An ordered monolayer of the amine C10H6F17N (R-NH2 → RNH2*, R = 1H,1H,2H,2H-perfluorodecyl) on adsorbate-free Pt(111) surface (packing density 3.75 molecules/nm², 1 per supercell) was studied in r2SCAN+rVV10 on rev-vdW-DF2 geometries (remark: this kind of calculation missed its lab check; such changes were mostly too negative), where its change in work function after coating (Δφ) equals -2.12 eV.
Within BEEF-vdW on rev-vdW-DF2 geometries, an ordered monolayer of the phosphonic acid C12H27O3P (R-PO(OH)2 → RPO3H* + H*, R = dodecyl, H* on a surface anion) on bare tetragonal SrTiO3(001), SrO-ended (packing density 4.95 molecules/nm², 3 per supercell) (remark: this kind of calculation missed its lab check; such changes were mostly too negative) is found to have a change in work function after coating, taken as the vacuum-level step with band bending neglected of 1.87 eV.
An ordered monolayer of the carboxylic acid C8H8O2 (R-COOH → RCOO* + ½ H2, R = benzyl) on adsorbate-free Ru(0001) surface (packing density 3.97 molecules/nm², 2 per supercell) was studied in optB88-vdW on rev-vdW-DF2 geometries (remark: this kind of calculation missed its lab check; such changes were mostly too negative; noisy by about 0.05 eV), where its change in work function after coating (Δφ) equals -1.29 eV.
An ordered monolayer of the carboxylic acid C12H24O3 (R-COOH → RCOO* + H*, R = 11-hydroxyundecyl, H* on a surface anion) on clean wurtzite ZnO(10-10) (packing density 3.98 molecules/nm², 2 per supercell) was studied in optB88-vdW on rev-vdW-DF2 geometries (remark: this kind of calculation missed its lab check; such changes were mostly too negative), where its change in work function after coating, taken as the vacuum-level step with band bending neglected equals -1.25 eV.
Within r2SCAN+rVV10 on rev-vdW-DF2 geometries, an ordered monolayer of the carboxylic acid C13H26O2 (R-COOH → RCOO* + H*, R = dodecyl, H* on a surface anion) on bare AlN(10-10) (4.32 molecules per nm², 2 per cell) (remark: this kind of calculation missed its lab check; such changes were mostly too negative) is found to have a change in work function after coating, taken as the vacuum-level step with band bending neglected of -0.49 eV.
An ordered monolayer of the carboxylic acid C5H10O2 (R-COOH → RCOO* + H*, R = butyl, H* on a surface anion) on adsorbate-free GaN(10-10) (packing density 3.04 molecules/nm², 1 per supercell) was studied in BEEF-vdW on rev-vdW-DF2 geometries (remark: this kind of calculation missed its lab check; such changes were mostly too negative), where its change in work function after coating, taken as the vacuum-level step with band bending neglected equals -1.30 eV.
Within optB88-vdW on rev-vdW-DF2 geometries, an ordered monolayer of the phosphonic acid C6H7O3P (R-PO(OH)2 → RPO3H* + ½ H2, R = phenyl) on adsorbate-free Pd(111) surface (packing density 5.09 molecules/nm², 2 per supercell) (remark: this kind of calculation missed its lab check; r2SCAN+rVV10's magnetism here may be an artefact; such changes were mostly too negative; noisy by about 0.05 eV; without spin, though the layer may be magnetic) is found to have a change in work function after coating (Δφ) of -1.92 eV.
An ordered monolayer of the sulfonic acid C18H38O3S (R-SO3H → RSO3* + ½ H2, R = octadecyl) on bare Ir(111) (3.93 molecules per nm², 1 per cell) was studied in r2SCAN+rVV10 on rev-vdW-DF2 geometries (remark: this kind of calculation missed its lab check; such changes were mostly too negative), where its change in work function after coating (Δφ) equals -0.39 eV.
Within optB88-vdW on rev-vdW-DF2 geometries, an ordered monolayer of the carboxylic acid C12H24O3 (R-COOH → RCOO* + ½ H2, R = 11-hydroxyundecyl) on adsorbate-free Al(111) surface (packing density 3.63 molecules/nm², 1 per supercell) (remark: this kind of calculation missed its lab check; such changes were mostly too negative; noisy by about 0.05 eV; a thicker slab binds a little more weakly) is found to have a change in work function after coating (Δφ) of -1.21 eV.
An ordered monolayer of the carboxylic acid C12H24O3 (R-COOH → RCOO* + H*, R = 11-hydroxyundecyl, H* on a surface anion) on bare rutile SnO2(110) (packing density 3.11 molecules/nm², 2 per supercell) was studied in r2SCAN+rVV10 on rev-vdW-DF2 geometries (remark: this kind of calculation missed its lab check; sensitive to the slab's thickness; such changes were mostly too negative), where its change in work function after coating, taken as the vacuum-level step with band bending neglected equals -2.57 eV.
Within BEEF-vdW on rev-vdW-DF2 geometries, an ordered monolayer of the alcohol C4H10O (R-OH → RO* + H*, R = butyl, H* on a surface anion) on bare rutile TiO2(110) (packing density 3.49 molecules/nm², 2 per supercell) (remark: this kind of calculation missed its lab check; sensitive to the slab's thickness; such changes were mostly too negative; protons moved, so the layer isn't quite the equation's product) is found to have a change in work function after coating, taken as the vacuum-level step with band bending neglected of -1.57 eV.
An ordered monolayer of the thiol C6H5F9S (R-SH → RS* + H*, R = 1H,1H,2H,2H-perfluorohexyl, H* on a surface anion) on bare monoclinic HfO2(001) (3.79 molecules per nm², 1 per cell) was studied in rev-vdW-DF2 (remark: this kind of calculation missed its lab check; such changes were mostly too negative; the surface may rebuild to a lower form), where its change in work function after coating, taken as the vacuum-level step with band bending neglected equals 0.32 eV.
Within optB88-vdW on rev-vdW-DF2 geometries, an ordered monolayer of the amine C4H11N (R-NH2 → RNH2*, R = butyl) on adsorbate-free RuAl(110) (packing density 5.32 molecules/nm², 2 per supercell) (remark: this kind of calculation missed its lab check; r2SCAN+rVV10's magnetism here may be an artefact; such changes were mostly too negative; noisy by about 0.05 eV; its size may be too small, as electrons may leak into the layer) is found to have a change in work function after coating (Δφ) of -3.12 eV.
Within rev-vdW-DF2, an ordered monolayer of the alcohol C10H5F17O (R-OH → RO* + H*, R = 1H,1H,2H,2H-perfluorodecyl, H* on a surface anion) on bare rutile GeO2(110) (packing density 2.24 molecules/nm², 2 per supercell) (remark: this kind of calculation missed its lab check; sensitive to the slab's thickness; such changes were mostly too negative) is found to have a change in work function after coating, taken as the vacuum-level step with band bending neglected of -0.68 eV.
Within BEEF-vdW on rev-vdW-DF2 geometries, an ordered monolayer of the aminosilane C16H34F3NSi (O-H* + R-SiMe2(NMe2) → O-SiMe2R* + HNMe2, R = 12,12,12-trifluorododecyl) on OH-terminated 4H-SiC(0001), one OH per outermost Si atom (packing density 2.04 molecules/nm², 1 per supercell) (remark: this kind of calculation missed its lab check; on the hexagonally stacked one of this polytype's two terraces; such changes were mostly too negative; the uncoated slab has two close forms, which differ in work function; the reference surface relaxed to a lower form) is found to have a change in work function after coating, taken as the vacuum-level step with band bending neglected of 0.67 eV.
Within r2SCAN+rVV10 on rev-vdW-DF2 geometries, an ordered monolayer of the phosphonic acid C7H9O3P (R-PO(OH)2 → RPO3H* + ½ H2, R = benzyl) on adsorbate-free Ag(111) surface (packing density 3.47 molecules/nm², 1 per supercell) (remark: this kind of calculation missed its lab check; such changes were mostly too negative) is found to have a change in work function after coating (Δφ) of -0.50 eV.